DFT results

Within r²SCAN+rVV10, a (102) slab of copper mercury tin telluride Cu2HgSnTe4 in I-4 is found to have an E_surf of 0.46 J/m2.
Within DFT-r2SCAN, the (211) surface of Ba4Re6O19 in I23 is found to have an E_surf of 1.01 J/m2.
A (001) slab of strontium mercury niobium oxide Sr2Hg2Nb3O10 in I4/mmm was studied in r²SCAN+rVV10, where its E_surf equals 0.36 J/m2.
A (102) slab of silver magnesium gallium sulfide AgMg2GaS4 in I-42m was studied in DFT-r2SCAN, where its E_surf equals 0.60 J/m2.